First-principles data

monoclinic ZrO2 (P21/c), N on O's site next to Ti on Zr's site, charge +4, at a 3-fold site of O, C1 symmetry / PBEsol at r2SCAN's lattice / interatomic distance d_N–O from the defect N, averaged over 2 adjacent O atoms 1.360 Å